Calculated properties

Cl adsorbed as a single atom on CoSi(100) with Co/Si termination and 3.4 CO units per nm² preadsorbed, A = 1.17 nm² by r2SCAN+rVV10//rev-vdW-DF2 (remark: the same calculation in rev-vdW-DF2 missed its lab check on clean surfaces; the slab's lower magnetic state isn't used) -> E_ads (negative if bound) -3.62 eV, change in E_ads with respect to the pristine surface (positive = less strongly bound) -0.08 eV
H2 adsorbed on CsCl-type RuSi(110), Ru/Si termination, Cl precoverage 8.2 nm⁻², A = 0.97 nm² by rev-vdW-DF2 (remark: this method missed its lab check on clean surfaces; the layer rearranges into a higher form than its reference, and a lower one may exist; the layer has a lower arrangement that the search missed; the search may have missed a lower arrangement of the layer) -> E_ads (negative if bound) -0.23 eV, change in E_ads with respect to the pristine surface (positive = less strongly bound) 0.12 eV
wurtzite zinc monoxide (P63mc, No. 186), (Mg_Zn + Li_Zn) complex, charge 0, spin 1/2, about Cs symmetry, nucleus: Zn with 4 O at 1.94 to 2.01 Å, 2.01 Å from the atom with the most spin, mean of 2 alike by PBEsol on HSE06 geometries (remark: another electronic state than HSE06's) -> eQV_zz/h (⁶⁷Zn) 10.5 MHz, spin density integrated over the atom's Voronoi cell 0.013 electrons
thermal ALD of Co on Co(0001) using sequential pulses of Co(acac)2, O2 and CH3OH, doses: 10 Pa for 2 s then 100 Pa for 10 s then 100 Pa for 10 s, with 5 s purges, acac: acetylacetonate by a mean-field microkinetic model on r2SCAN+rVV10//rev-vdW-DF2 (worse than guessing on published processes) (remark: this model missed its lab check; the model has no sink for the precursor's carbon, so any that stays limits growth; the precursor may be bound too weakly, as this method favours another spin; saturation is unsure, as dense layers rebuild the surface; no growth of Co, with solid Co3O4 favoured; that may be false, as this functional puts deposition too far uphill) -> net areal density of Co atoms added per cycle at 100 °C 0.00 atoms/nm²
gas-phase reaction Sn(CH3)2I2 + HI → Sn(CH3)I3 + CH4 by PBE0-D3(BJ)//ωB97X-D3(BJ) (remark: the same calculation in ωB97M-V missed its lab check on activation energies) -> activation enthalpy ΔH‡ at 298 K for the singlet pathway from isolated reactants 94.6 kJ mol⁻¹
amorphous W64B20N16 with one added Si atom, largest interstitial voids as initial sites, relaxed, arithmetic mean over sites by PBEsol on r2SCAN geometries (remark: the same calculation in r2SCAN missed its lab check; a learned potential made the glass; a lower path may be missing; single hops understate the barrier to diffusion) -> migration barrier of the lowest-energy single hop, relative to its starting site 1.70 eV, solution energy at the saddle point of the lowest-barrier hop, relative to bulk Si 1.40 eV
an As dangling bond (backed by one As, one Ga and one In) near the interface of Al2O3 on As-terminated In0.5Ga0.5As(001), 1.3 Å into the In0.5Ga0.5As from interface 1, the upper As-terminated (001) face of In0.5Ga0.5As against Al2O3, total charge -1, reaction: As-H → bare As + H in a nearby bond by HISS (remark: one path at one site in one model; the bonds that change differ from those named; an end point may not be fully relaxed; may include a change elsewhere in the stack; the path dips below its end; not checked against measurements) -> energy of the final state relative to the neutral passivated site alone and an electron at the conduction edge of In0.5Ga0.5As 0.61 eV
gas-phase reaction TiBr2Cl2 + HCl → TiBrCl3 + HBr by ωB97X-D3(BJ) -> Ti-Cl distance (new bond, first product) 2.15 Å, Mayer bond order of the new Ti-Cl bond in the first product 1.21, Hirshfeld partial charge on the Ti atom of the first product 0.39 e, interatomic distance R(H-Br) of the newly created bond in the second product 1.42 Å, Mayer bond index for the H-Br bond formed in the second product 0.99
gas-phase dissociative ionization e⁻ + SiEt(NMe2)2 → SiEt(NMe2) + NMe2⁺ (rearranged) + 2 e⁻ by PBE0-D3(BJ)//ωB97X-D3(BJ) (remark: not checked against measurements) -> 0 K thermochemical threshold energy 8.18 eV
near-interfacial V_O in a stack of nitrided SiO2 on the polar basal planes of 4H-SiC, 0.4 Å into the amorphous SiO2 from interface 1, the Si face, (0001), of 4H-SiC against nitrided SiO2, total charge 0, reaction: Si-Si + NH3 → Si-NH2 + H-Si by DFT (r2SCAN) (remark: one path at one site in one model; an end point may not be fully relaxed; may include a change elsewhere in the stack; the path dips below its start; not checked against measurements) -> initial-state energy, EIS, with the lone neutral site and NH3 in the gas phase as the energy zero 0.04 eV
ZnInGaO4 (R3m), B on Zn's site, ordered model, charge +1, no free-carrier scattering, 1e20 defects/cm³ by r2SCAN + T-matrix and Boltzmann transport (remark: this method missed its lab check on dopants that give free carriers; the defect's scattering is probably a little low; the real, disordered material conducts heat much less well) -> lattice thermal conductivity along the c axis at 300 K 14.5 W/m·K
CFCCHC(CF2)O* → CF2CCHCCF* + O* step on a θ-CuAl2(101) slab with mixed Al/Cu termination by rev-vdW-DF2 -> O-C bond length in the transition state (breaking bond) 1.71 Å, magnitude of the TS imaginary frequency with the slab atoms held fixed 481 1/cm, q_Bader(ads) at the TS -3.97 e, ZPE correction to the forward barrier -0.10 eV